Computed values

Within r2SCAN ΔSCF on r2SCAN+rVV10 geometries, a C atom (bonded to 3 C and La; one of 3 alike) of intact adsorbed La(iPrCp)3 on SiO$_{2}$(101) (α-cristobalite, single SiOH: 4.9 nm⁻²) (coverage 0.61 per nm²) (remark: its lab check passed, but had no case like this; less sure, as electrons probably drifted into a level that the hole pulls down) is found to have a C 1s core-level binding energy (CLBE, from the surface's pre-adsorption vacuum level, aligned to one measured peak) of 288.96 eV.
Ta3 cluster adsorbed on the clean ($\bar{1}$11) surface of monoclinic HfO$_{2}$ (lowest form found, unreacted with the surface) was studied in rev-vdW-DF2 (remark: the same calculation in r2SCAN+rVV10 missed its lab check), where its formation energy per atom with respect to bulk metal equals 2.63 eV and its per-atom atomization energy of the supported cluster, to free atoms and the bare surface equals 5.63 eV.